{"formula": "monoclinic hafnium oxide", "sg": "P2_1/c, No. 14", "case": "defect pair of niobium incorporated on the hafnium sublattice and fluorine incorporated on the oxygen sublattice (Nb_Hf–F_O), charge +1, spin 1/2, on the O site with 3 Hf at a mean 2.08 Å, about C1 symmetry, nucleus: Hf with 7 O at 2.04 to 2.25 Å, 3.37 Å from the atom with the most spin", "xc": "DD-PBE0 on HSE06 geometries", "remark": "hardly checked against measurements for such a metal; the isotropic part lacks core polarization", "A_iso(¹⁷⁷Hf) [MHz]": 17.8, "dipolar ¹⁷⁷Hf hyperfine coupling constant T (A∥ = a_iso + 2T) [MHz]": 0.55}